Ba2SrGa2O6 (I4/mmm)
functional: r2SCAN shifted to the HSE06 gap
refractive index at 589 nm (across c): 2.04
refractive index at 589 nm (along c): 1.96

Cs3SiTe3 (C2/m)
functional: r2SCAN+rVV10 shifted to the HSE06 gap
refractive index at 589 nm (at 49° from c): 2.28
refractive index at 589 nm (along b): 2.37
refractive index at 589 nm (at 24° from a): 2.37

Li6NICl2 (C2/m)
functional: r2SCAN shifted to the HSE06 gap
refractive index at 589 nm (at 23° from c): 1.82
refractive index at 589 nm (along b): 1.87
refractive index at 589 nm (at 13° from a): 1.88

CaMgMnF6 (P-31c)
functional: r2SCAN+U shifted to the HSE06 gap
refractive index at 589 nm (across c): 1.46
refractive index at 589 nm (along c): 1.44

CH10AlFN2O6P2 (Cmcm)
functional: r2SCAN+rVV10 shifted to the HSE06 gap
refractive index at 589 nm (along a): 1.57
refractive index at 589 nm (along b): 1.54
refractive index at 589 nm (along c): 1.54

MnPaSe3 (Cmcm)
functional: r2SCAN shifted to the HSE06 gap
refractive index at 589 nm (along a): 2.42
refractive index at 589 nm (along b): 3.31
refractive index at 589 nm (along c): 3.73

CuSeO3·2H2O (P212121)
functional: r2SCAN shifted to the HSE06 gap
refractive index at 589 nm (along a): 1.74
refractive index at 589 nm (along b): 1.75
refractive index at 589 nm (along c): 1.73
expt.: refractive index = 1.732 (chalcomenite, at 589 nm)

Li4HP5O15 (P-1)
functional: r2SCAN shifted to the HSE06 gap
refractive index at 589 nm (at 44° from c): 1.59
refractive index at 589 nm (at 48° from c): 1.60
refractive index at 589 nm (at 46° from a): 1.61

NaSr2NpO6 (P21/c)
functional: r2SCAN shifted to the HSE06 gap with spin–orbit coupling
refractive index at 589 nm (at 11° from c): 2.00
refractive index at 589 nm (along b): 2.00
refractive index at 589 nm (at 23° from a): 2.02

K3In3RhO8 (R-3m)
functional: r2SCAN shifted to the HSE06 gap
refractive index at 589 nm (across c): 2.12
refractive index at 589 nm (along c): 1.88

Zn2(OH)3Cl (Pnma)
functional: r2SCAN shifted to the HSE06 gap
refractive index at 589 nm (along a): 1.73
refractive index at 589 nm (along b): 1.72
refractive index at 589 nm (along c): 1.72

NaGd2CuS4 (Cmcm)
functional: r2SCAN shifted to the HSE06 gap
refractive index at 589 nm (along a): 2.61
refractive index at 589 nm (along b): 2.55
refractive index at 589 nm (along c): 2.70